1. RuFeNa₂O₆ (R3̄, rhombohedral): LDA N(E) within ~0.2 eV of E_F 0.613 states/eV per atom, DOS spin polarization near E_F 3.51 %, maximum spin magnetic moment on a single atom 2.143 μ_B
2. Mo6Pt7 (R-3m): PET-OMat-S (machine-learned potential) ΔH_f -0.01 eV atom⁻¹
3. Nb2TiMo (P4/mmm): PBEsol cell volume per atom 16.6 Å³ per atom
4. CdPb₃S₂Se₂ (R3m, rhombohedral), (112̄0) biaxial strain, ε_∥ = -2.25%, ε_⊥ = 0: HSE06 average nearest-neighbor distance 2.862 angstrom, distance from lead to the closest atom in its first coordination shell 2.899 angstrom, first-shell Pb bond distance (max.) 3.018 angstrom
5. PdZrGe (P6̄m2, hexagonal): PBEsol (remark: without LO-TO splitting) highest phonon wavenumber at q = 0 (without LO–TO splitting) 246 cm^-1
6. C₈H₁₈N₂O₄ (C2/m, monoclinic): rVV10 (remark: doubtful) reciprocal of the direction-averaged inverse hole effective mass 4.163 m_0
7. CoRu₂Si (F4̄3m, cubic), at the lattice parameters of Fe₂CoSi: r2SCAN net spin moment 0.81 Bohr magnetons per atom
8. CI₂Se₄ (Pna2₁, orthorhombic), pressurized to 6 GPa: vdW-DF3-opt1 reciprocal of the direction-averaged inverse hole effective mass 1.607 m_0